Simulation summary

Compound & Space group & System & Method & Remark & E$_{f}$ [eV] \\
\hline
Sn$_{3}$PtS$_{8}$ & R-3m, #166 & $\mathrm{Sn_{S}}^{0}$ (next to 1 Pt and 2 Sn), 24-atom cell, from the pure elements & GAM & doubtful: it includes the strain energy of another functional's geometry & 1.03 \\
Mg2Rh5CoB2 & P4/mbm & neutral B-on-Rh antisite (14-fold site), 40-atom cell, from the pure elements & r2SCAN meta-GGA & - & 2.54 \\
Y$_{6}$In$_{2}$CO & Fm-3m, #225 & $\mathrm{C_{i}}^{0}$, 30-atom cell, from the pure elements & DFT (PBEsol) & - & 0.94 \\
Ti$_{2}$Pd$_{2}$InGa & P-6m2, #187 & $\mathrm{V_{Ga}}^{0}$, 36-atom cell, from the pure elements & DFT (PBEsol) & - & 1.29 \\
Ba$_{2}$RuH$_{6}$ & Fm-3m, #225 & $\mathrm{O_{i}}^{0}$, 36-atom cell, from the pure elements & BLYP & - & -2.67 \\
InGaAl4As6 & P3m1 & neutral As vacancy (site 3 of 6), 48-atom cell, from the pure elements & DFT (PBEsol) & - & 3.68 \\
Ti$_{2}$PtNiAl$_{2}$ & P-6m2, #187 & $\mathrm{Al_{Pt}}^{0}$, 36-atom cell, from the pure elements & PET-MAD-S 1.6 (machine-learned potential) & - & 1.70 \\
HfZr$_{5}$N$_{3}$ & Cmmm, #65 & $\mathrm{V_{Zr}}^{0}$ (site 4 of 4), 36-atom cell, from the pure elements & r2SCAN meta-GGA & - & 4.07 \\
Rh$_{2}$AgSe$_{4}$ & I4$_{1}$/amd, #141 & $\mathrm{Rh_{Ag}}^{0}$, 28-atom cell, from the pure elements & r2SCAN meta-GGA & - & -0.04 \\
Sn3GeSi2 & I-4m2 & neutral Sn vacancy (next to 2 Ge and 2 Si), 30-atom cell, from the pure elements & SevenNet-l3i5 (machine-learned potential) & - & 1.98 \\
Li2Cu2TeO6 & C2/m & neutral Cu-on-Li antisite, 33-atom cell, from the pure elements & r2SCAN meta-GGA & - & 3.55 \\
Ti$_{5}$MnIr$_{6}$ & Immm, #71 & $\mathrm{V_{Ir}}^{0}$ (13-fold site), 24-atom cell, from the pure elements & r2SCAN meta-GGA & doubtful: it includes the strain energy of another functional's geometry & 2.67 \\
AgNi5Te8 & I-4m2 & neutral Ag-on-Ni antisite (4-fold site), 28-atom cell, from the pure elements & HSE06 hybrid DFT & doubtful: it includes the strain energy of another functional's geometry & 0.09 \\
Ti$_{2}$RuAl$_{3}$ & P6$_{3}$/mmc, #194 & $\mathrm{V_{Al}}^{0}$, 36-atom cell, from the pure elements & DFT-LDA & doubtful: it includes the strain energy of another functional's geometry & 2.49 \\
Rb$_{4}$Au$_{2}$O & C2/m, #12 & $\mathrm{V_{Rb}}^{0}$ (16-fold site), 35-atom cell, from the pure elements & optB88-vdW & doubtful: it includes the strain energy of another functional's geometry & 2.75 \\
Sc$_{4}$IrAl$_{3}$ & Pmmm, #47 & $\mathrm{Sc_{Al}}^{0}$ (next to 6 Al and 8 Sc), 32-atom cell, from the pure elements & PET-MAD-S 1.6 (machine-learned potential) & - & 1.32 \\
Nb3N2 & R-3c & neutral N vacancy, 40-atom cell, Nb-rich & HSE06 hybrid DFT & doubtful: it includes the strain energy of another functional's geometry & -0.27 \\
Ni$_{2}$CuAl$_{3}$ & P2$_{1}$/m, #11 & $\mathrm{V_{Cu}}^{0}$, 24-atom cell, from the pure elements & DFT (PBEsol) & - & 0.35 \\
HfZr4C4 & I4/m & neutral C vacancy, 36-atom cell, from the pure elements & r²SCAN+SOC & doubtful: it includes the strain energy of another functional's geometry & 2.30 \\
HCrO$_{2}$ & Cc, #9 & $\mathrm{V_{H}}^{0}$, 32-atom cell, from the pure elements & DFT (PBEsol) & doubtful: it relaxed to a cell whose proportions differ from the given one's by over 8% & 1.09 \\
CaAu & Cmcm, #63 & $\mathrm{V_{Ca}}^{0}$, 24-atom cell, Au-rich & HSE06 hybrid DFT & doubtful: it includes the strain energy of another functional's geometry & 0.66 \\
CuIn2 & I41/acd & neutral Cu vacancy, 24-atom cell, In-rich & r²SCAN+SOC & doubtful: it includes the strain energy of another functional's geometry & 0.19 \\
Au$_{3}$Cu$_{7}$Ga$_{4}$ & P-1, #2 & $\mathrm{V_{Cu}}^{0}$ (next to 1 Au, 6 Cu and 4 Ga), 28-atom cell, from the pure elements & r²SCAN+SOC & doubtful: it includes the strain energy of another functional's geometry & 0.18 \\
YScSe$_{2}$ & P-3m1, #164 & $\mathrm{Sc_{Se}}^{0}$, 36-atom cell, from the pure elements & optB88-vdW & doubtful: it includes the strain energy of another functional's geometry & 6.69 \\
LaIrCu & C2/m, #12 & $\mathrm{H_{i}}^{0}$, 36-atom cell, from the pure elements & r²SCAN+D3(BJ) & - & 0.09 \\
In$_{3}$GaAs$_{3}$Sb & Pmm2, #25 & $\mathrm{V_{Sb}}^{0}$, 32-atom cell, from the pure elements & r2SCAN meta-GGA & - & 1.99 \\
ZrMo$_{2}$Se$_{4}$Te$_{2}$ & - & $\mathrm{V_{Mo}}^{0}$ (next to 5 Se and 1 Te) in a sheet, 27-atom cell, from the pure elements & HSE06 hybrid DFT & doubtful: it includes the strain energy of another functional's geometry & 4.82 \\
K$_{3}$NaP$_{2}$O$_{6}$F$_{2}$ & P-3m1, #164 & $\mathrm{V_{F}}^{0}$, 42-atom cell, from the pure elements & r²SCAN+D3(BJ) & - & 5.59 \\
In3Ga5P2As6 & P1 & neutral Cu interstitial, 32-atom cell, from the pure elements & DFT (PBEsol) & doubtful & 1.48 \\
CuInSn$_{2}$ & P4/mmm, #123 & $\mathrm{V_{In}}^{0}$, 32-atom cell, from the pure elements & MACE-MPA-0 (machine-learned potential) & - & 0.24 \\
HfZrAsP & P-6m2 & neutral Hf-on-Zr antisite, 32-atom cell, from the pure elements & r2SCAN meta-GGA & - & 0.32 \\
Zr$_{5}$Pb$_{3}$O & P6$_{3}$/mcm, #193 & $\mathrm{V_{Pb}}^{0}$, 36-atom cell, from the pure elements & SevenNet-0 (machine-learned potential) & - & 1.96 \\